formula & symmetry & theory & stacking period per layer in the parent crystal [Å] & shortest interatomic distance between layers [Å] \\
\hline
TbTe$_{3}$ (terbium tritelluride) & Cmcm & r²SCAN+rVV10 & 12.86 & 4.31 \\